{"compound": "MgAl2TiO6", "space_group": "R-3", "method": "GGA-PBEsol", "shear modulus (Hill average) [GPa]": 83.39, "Young's modulus (Hill average) [GPa]": 208.9, "elastic constant C11 [GPa]": 383.1, "elastic constant C12 [GPa]": 113.4, "elastic constant C13 [GPa]": 48.75}
{"compound": "indium gallium antimonide In₅Ga₂Sb₇", "space_group": "#160", "method": "PET-OMAD-S (machine-learned potential)", "shear modulus (Hill average) [GPa]": 21.33, "Young's modulus (Hill average) [GPa]": 54.78, "elastic constant C11 [GPa]": 73.61, "elastic constant C12 [GPa]": 25.93, "elastic constant C13 [GPa]": 25.38, "elastic constant C33 [GPa]": 80.45}